DFT results

Co3Ni in P6_3/mmc, no. 194, -2.4% [1-100] uniaxial strain, lateral dimensions fixed | MACE-MPA-0 (machine-learned potential) | energy relative to the unstrained cell: 7.827 meV/atom | uniaxial stress, positive in tension: -9.978 GPa
CoAg2CuSn2 in Immm, no. 71 | r2SCAN (remark: not the ground state) | density of states within about 0.2 eV of the Fermi level: 0.516 states/eV per atom | spin polarisation near the Fermi level: -34.86 % | largest spin moment on one atom: 1.391 μB
TiNi6Ge6 in P6/mmm, no. 191 | PBEsol+DMFT | largest lasting moment of a d shell in the paramagnet: 0.424 μB | largest instantaneous moment of a d shell: 1.653 μB | mass enhancement of the quasiparticles: 1.331
Ta4NbSe10 in Cm | r2SCAN+D3(BJ) | density of states within about 0.4 eV of the Fermi level: 0.572 states/eV per atom
WSSe in P-6m2, no. 187, ε_biax = +0.5% in the (0001) plane | LDA | hole mass (harmonic mean over directions): 0.727 m_e
MoPtTi in Cmmm, no. 65 | HISS+SOC | density of states within about 0.2 eV of the Fermi level: 0.636 states/eV per atom
GaSCl in Amm2, no. 38, ε_biax = +1.5% in the (001) plane | LDA (remark: doubtful: it relaxed to a cell whose proportions differ from the given one's by over 8%) | energy relative to the unstrained cell: 2.245 meV/atom | mean in-plane stress, positive in tension: 1.223 GPa
BaRuO4 in I4_1/amd, no. 141 | HSE06 | onset of strong absorption (10 per μm): 4.394 eV | reflectance at 589 nm: 11.17 % | refractive index at 589 nm: 2.004 | extinction coefficient at 589 nm: 0.000 | refractive index at 193 nm: 2.310 | extinction coefficient at 193 nm: 0.787
MnCo2Pt4Ni in P2/m | PET-OMat-S (machine-learned potential) (remark: without LO-TO splitting) | highest zone-center phonon: 264 cm-1
KReBr6 in R-3, no. 148, ε_biax = -3% in the (0001) plane | PBEsol | density of states within about 0.2 eV of the Fermi level: 0.539 states/eV per atom | spin polarisation near the Fermi level: 99.64 % | largest spin moment on one atom: 1.436 μB | energy relative to the unstrained cell: 6.078 meV/atom | mean in-plane stress, positive in tension: -0.961 GPa
Mn2Ni3 in R-3m, -3.6% biaxial strain in the (10-10) plane | r2SCAN | spin polarisation near the Fermi level: -35.57 %
K7NaO4 in Imm2 | PBEsol (remark: doubtful) | hole mass (harmonic mean over directions): 4.501 m_e
Nb2CoAl4 in Cm, no. 8, AFM stacking of FM (010) layers | HSEsol (remark: doubtful: it includes the strain energy of another functional's geometry) | energy relative to the ferromagnetic start: 7.80 meV per Co atom
ZrSn2PtS8 in P3m1, +3% uniaxial strain along [1-100] | DD-PBE0 | calculated band gap: 1.13 eV
Cd2Hg2Te3S in P1 | PBEsol (remark: doubtful: it relaxed to a cell whose proportions differ from the given one's by over 8%) | formation energy: -0.28 eV/atom
MgZnSn2As4 in Ama2, no. 40 | HSE06 (remark: doubtful: it includes the strain energy of another functional's geometry) | energy relative to the I-4 order: 34.64 meV/atom